{"compound": "H-passivated Si(100)-2×1 with each dimer atom bonded to one H", "system": "PCl3 adsorbed, 1.18 nm² cell", "method": "transition-state theory on ωB97M-V//r²SCAN+rVV10", "remark": "not checked against measurements", "log10 of the rate constant of molecular desorption in s⁻¹ (150 °C)": 12.5}